According to r2SCAN+rVV10, Ni(001) on ZrN(110) (rock salt structure) has a W_sep of 3.65 J/m², a work of adhesion (limited to the metal's work of cohesion) of 3.65 J/m², a contact angle of 75 ° and an equilibrium interface separation d_eq of 1.98 angstrom. At the r2SCAN+rVV10 level, tetragonal Ba2SnO4 (001) with a monoclinic Ga2O3 (100) overlayer shows a W_sep of 0.82 J/m², a shortest film–substrate distance of 1.97 angstrom and a dipole-induced potential shift at the interface of 2.48 eV.